- reduced-density amorphous InGaZnO4 (ρ = 5.24 g cm⁻³), Ga atom (bonded to 4 O at 1.82 to 1.85 Å), defect-free, quenched sample 7: HSE06 on r2SCAN geometries (remark: such values missed their lab check; a learned potential made the glass; the sign means little, as η is near 1) quadrupole coupling C_Q of ⁷¹Ga -9.8 MHz